Formula; Symmetry; System; Functional; Result
half-Heusler MnNiAs; -; double counting: fixed, kelvin: 600; r2SCAN+DMFT at 600 K with a fixed double counting, paramagnetic; "paramagnet's gap by DMFT 0.0 eV; paramagnet's largest lasting local moment along one axis by DMFT 3.70 μB; largest instantaneous local moment along one axis by DMFT 3.85 μB"
Ti2Mn3Fe; P63/mmc; double counting: fixed, bands: pbesol, kelvin: 600; PBEsol+DMFT at 600 K with a fixed double counting, paramagnetic; "paramagnet's gap by DMFT 0.0 eV; mass enhancement by DMFT 1.64; electronic heat capacity coefficient γ by DMFT, per formula unit 38.0 mJ/(mol K²); paramagnet's largest lasting local moment along one axis by DMFT 0.68 μB; largest instantaneous local moment along one axis by DMFT 2.17 μB"
Co20Al3B6; Fm-3m; -; r2SCAN+DMFT at 600 K with a fixed double counting, paramagnetic; "paramagnet's gap by DMFT 0.0 eV; largest instantaneous local moment along one axis by DMFT 1.47 μB; paramagnet's largest lasting local moment along one axis by DMFT 0.46 μB"
CoNi2; P-3m1; double counting: fixed, kelvin: 600; PBEsol+DMFT at 600 K with a fixed double counting, paramagnetic; "paramagnet's gap by DMFT 0.0 eV; mass enhancement by DMFT 2.10; electronic heat capacity coefficient γ by DMFT, per formula unit 53.5 mJ/(mol K²); paramagnet's largest lasting local moment along one axis by DMFT 0.90 μB; largest instantaneous local moment along one axis by DMFT 1.66 μB"
CoPd5Bi4Se4; C2; double counting: fixed, bands: pbesol, kelvin: 600; PBEsol+DMFT at 600 K with a fixed double counting, paramagnetic; "paramagnet's gap by DMFT 0.0 eV; mass enhancement by DMFT 1.28; electronic heat capacity coefficient γ by DMFT, per formula unit 13.5 mJ/(mol K²); paramagnet's largest lasting local moment along one axis by DMFT 0.39 μB; largest instantaneous local moment along one axis by DMFT 1.43 μB"
ZrNiAsH; P-6m2; -; PBEsol+DMFT at 600 K with a fixed double counting, paramagnetic; "paramagnet's gap by DMFT 0.0 eV; mass enhancement by DMFT 1.10; electronic heat capacity coefficient γ by DMFT, per formula unit 0.6 mJ/(mol K²); largest instantaneous local moment along one axis by DMFT 0.97 μB; paramagnet's largest lasting local moment along one axis by DMFT 0.00 μB"
CrMn2GeC; Cmcm; double counting: fixed, bands: r2scan, kelvin: 600; r2SCAN+DMFT at 600 K with a fixed double counting, paramagnetic; "paramagnet's gap by DMFT 0.0 eV; lasting local moment by DMFT 1.76 μB; instantaneous local moment by DMFT 2.56 μB"
AgNiO3; Cmmm; double counting: following, bands: r2scan, kelvin: 600; r2SCAN+DMFT at 600 K, paramagnetic; "paramagnet's gap by DMFT 0.0 eV; mass enhancement by DMFT 1.10; electronic heat capacity coefficient γ by DMFT, per formula unit 2.4 mJ/(mol K²); paramagnet's largest lasting local moment along one axis by DMFT 0.04 μB; largest instantaneous local moment along one axis by DMFT 1.19 μB"